DFT results

crystal & space group & system & functional & E_vac − E_VBM [eV] \\
\hline
(101̄0)-oriented trigonal Pb₆Se₅Te surface & P3̄m1, #164 & 7.5 Å thin film & rSCAN & 5.25 \\
(112̄0)-oriented trigonal tricalcium dinitride surface & P3̄m1, #164 & 7.7 Å thin film & GGA-PBEsol & 2.83 \\
KCuTe & - & thin film exposing the (112̄0) face, about 11 Å thick, orientation given in the ordered crystal's axes, with cesium in place of the outermost potassium & HSE06 hybrid DFT & 3.85 \\
MgZn2N2 & P-3m1 & (10-11) surface, 7.7 Å film & HSEsol & 4.51 \\
(112̄0)-oriented rhombohedral ordered Ga₀.₄Al₀.₆P₀.₂As₀.₈ surface & R3m, #160 & 6.0 Å thin film & HISS & 6.02 \\
H₂Cd₂O₃ & - & nanosheet & GGA-PBEsol & 3.72 \\
CuF3 & C2/m & sheet, 2 layers & rVV10 & 9.61 \\
TiSnPt₂Se₈ & - & nanosheet & HSE06 hybrid DFT & 5.85 \\